Simulation summary

Crystal  Space group  Method  Result
Gd$_2$VO$_4$(AsO$_4$)  I-4m2  r²SCAN  density 5.76 g/cm³; energy above competing phases -1 meV/atom; cohesive energy 6.10 eV/atom
BaTiS$_3$ (barium titanium sulfide)  P6$_3$/mmc  r2SCAN+rVV10  density 4.13 g/cm³; energy above competing phases 18 meV/atom; cohesive energy 5.24 eV/atom
Ca2CoAlO5  Ima2  r2SCAN+U  density 3.90 g/cm³; energy above competing phases 41 meV/atom
K2AgSbI6  P-3  r2SCAN+rVV10  density 4.35 g/cm³; energy above competing phases 37 meV/atom; cohesive energy 2.50 eV/atom
Na$_7$LiTe  P4/nmm  GGA-PBE  density 1.60 g/cm³; energy above competing phases 25 meV/atom; cohesive energy 1.60 eV/atom; states at Fermi level 0.35 per eV per atom
Li4Ni5O10  C2/m  r2SCAN+U  density 4.78 g/cm³; energy above competing phases 40 meV/atom
Sc$_3$AlO$_6$  Cmc2$_1$  GGA-PBE  density 3.85 g/cm³; energy above competing phases 74 meV/atom; cohesive energy 6.78 eV/atom
AlSiCN  P3m1  r²SCAN  density 3.24 g/cm³; energy above competing phases 38 meV/atom; cohesive energy 6.09 eV/atom